Computed values

YScRhPt (110) surface (space group P4mm), 11.7 Å thin film / r2SCAN+SOC (remark: doubtful) / N(E) within ~0.2 eV of E_F: 0.485 states/eV per atom